ordered InSe$_{0.5}$S$_{0.5}$ (P3m1, no. 156) by r2SCAN+rVV10 → heat of formation -0.52 eV atom⁻¹
KScSe$_4$ (P4/nbm, no. 125) by r2SCAN+rVV10 → heat of formation -1.23 eV atom⁻¹